DFT results

Compound	Case	Method	Remark	Result
tetragonal P42/nmc phase of Hf0.5Zr0.5O2 with Y (12.5% of cation sites) and Ge (6.25% of cation sites), charge-balanced by vacancies on 3.12% of the O sublattice	no applied stress, one SQS realization with cell contents Hf13Zr13Y4Ge2O62	HSE06	the same calculation in r2SCAN+rVV10 missed its lab check; the tetragonal cell is distorted, and is tetragonal only on average	mean static dielectric constant at fixed strain 32.0; lowest principal static dielectric constant at constant strain 23.6; middle principal static relative permittivity at fixed strain 33.0; largest principal low-frequency dielectric constant, clamped (fixed strain) 39.3
gaseous SiF3(OMe)	name: trifluoro(methoxy)silane	ωB97X-D3(BJ)	-	net Hirshfeld charge on the Si atom 0.65 e; partial charge per F atom (Hirshfeld) -0.19 e; charge on the MeO ligand from Hirshfeld population analysis -0.10 e
Mg-substituted rutile TiO2 (8-f.u. supercell, 1 Mg_Ti, 1 oxygen vacancy)	(110) layer lattice-matched by strain to MoO2, lowest in energy of the arrangements tried, space group P1, parent rutile cell axes with a ≤ b	PBEsol	not checked against measurements; for one orientation of the dopants; the cell is polar, so this may be a frozen ferroelectric's response; undoped rutile TiO2 comes out much too soft; includes local shifts around the defects	P_ion (formal charges) 13.4 μC cm⁻²
antipolar Pbca ZrO2 (211) slab in vacuum (5 cation layers)	indexed using lattice parameters 10.1, 5.3 and 5.1 Å, applied biaxial strain of -1.5%, nothing adsorbed	one-shot HSE06 on r2SCAN+rVV10 orbitals and geometries	not checked against measurements	surface energy γ (mean of both faces, relative to the equally strained crystal) 1.06 J/m^2; total energy referenced to the zero-strain bulk monoclinic phase (space group P21/c) 364.4 meV per cation; energy of the corresponding bulk at the same strain with respect to unstrained monoclinic (P21/c) bulk 71.7 meV per cation
dissociative attachment process e + CoO(OH) → O⁻ + Co(OH) in the gas phase	-	B2GP-PLYP-D3(BJ)//ωB97X-D3(BJ)	not checked against measurements	thermochemical reaction threshold ΔE(0 K) 3.41 eV
an isolated pair of neutral O and Se atoms	lowest electronic state found	scalar-relativistic r2SCAN	-	gap from the lowest to the next electron configuration found with the atoms 0.6 Å apart 0.43 eV; gap from the lowest to the next electron configuration found with the atoms 0.7 Å apart 0.71 eV
gaseous Ni(CO)(OH2)	name: aqua(carbonyl)nickel	ωB97M-V//ωB97X-D3(BJ)	not checked against measurements	first adiabatic ionization energy 6.31 eV
first transition state in the aqueous cleavage of the Si-O bond of SiF3-OB(OH)3⁻ (a cluster model of borosilicate glass) by F⁻	3 further explicit waters, etchant at 1 mol/L, associative path; at this point: Si-F forms	B3LYP-D4/C-PCM	continuum solvation is poor at so high a charge	Si–O(leaving group) distance 1.562 Å; magnitude of the imaginary wavenumber 97 1/cm; internuclear distance of the nascent Si–F bond 2.586 Å; angle θ between the incipient bond and the bond to the leaving group (LG) 84 degrees
Si0.5Ge0.5(100)-(2×1), with one H on each dimer atom	C atom (in C2H6Al; bonded to 3 H and Al; one of 2 alike) of reacted AlMe3 (split into C2H6Al (on Ge) and CH3 (on Si)), coverage 0.82 per nm²	HSE06 ΔSCF on r2SCAN+rVV10 geometries	its lab check passed, but had no case like this; one random arrangement of the alloy; other products may be lower	C 1s BE (vs. E_vac of the adsorbate-free surface, one-point calibration to experiment) 288.12 eV
wz-AlN:Li,Si with 12.5% Li and 25% Si as percentages of all cation sites	no applied stress, one SQS realization with cell contents Al30Si12Li6N48	r2SCAN+rVV10	-	mean basal-plane Born effective charge of N (⊥ c) -2.50 e; average Born effective charge of N along the c axis -2.62 e
the gas-phase ion-pair formation e⁻ + TiCl3(NCO) → TiCl2(NCO)⁺ + Cl⁻ + e⁻	-	ωB97M-V//ωB97X-D3(BJ)	not checked against measurements	thermochemical reaction threshold ΔE(0 K) 8.98 eV
CH2NC* + O* -> CHNC* + OH* on Ru (0001)	-	optB88-vdW//rev-vdW-DF2	the same calculation in rev-vdW-DF2 missed its lab check	ΔE‡ from the separately adsorbed reactants 1.74 eV